Computed values

ZnO in the flat-layer P6_3/mmc-type hexagonal structure (planarity imposed), with Na on 4.17% and Sc on 4.17% of cation sites, zero external stress, random alloy modelled by one Zn44Na2Sc2O48 SQS by LDA (remark: not checked against measurements) → energy relative to the wurtzite phase 92.8 meV per formula unit
(Mg, Zr)-codoped w-GaN with Mg on 16.7% and Zr on 16.7% of cation sites, (0001) film, equibiaxial strain +2%, one SQS realization, cell contents Ga32Mg8Zr8N48 by r²SCAN+rVV10 (remark: this method missed its lab check) → optical permittivity perpendicular to c 5.85, optical permittivity along c 5.96
InGaZnO4 in the amorphous phase, O atom (bonded to 1 In and 2 Ga; 2.38 Å from the defect) at an O vacancy (charge 0; the missing O was bonded to 2 Ga and 1 Zn; nearest metals Ga at 1.1 Å, Zn at 2.1 Å, Ga at 2.8 Å, Ga at 3.0 Å and Ga at 3.2 Å) by HSE06 on r²SCAN geometries (remark: such values missed their lab check; a learned potential made the glass) → quadrupole coupling C_Q of ¹⁷O 5.52 MHz
Pca2_1 Hf0.5Zr0.5O2 (010) slab in vacuum (12 cation layers), P ∥ c, alternating Hf/Zr planes, unpassivated by r²SCAN+rVV10 (remark: not checked against measurements) → mean bond length in cation layer 1 (counted from the surface, mean of both faces) 2.080 Å, mean bond length in cation layer 2 (counted from the surface, mean of both faces) 2.136 Å, mean bond length in cation layer 3 (counted from the surface, mean of both faces) 2.144 Å, mean bond length in cation layer 4 (counted from the surface, mean of both faces) 2.139 Å, mean bond length in cation layer 5 (counted from the surface, mean of both faces) 2.139 Å, mean bond length in cation layer 6 (counted from the surface, mean of both faces) 2.139 Å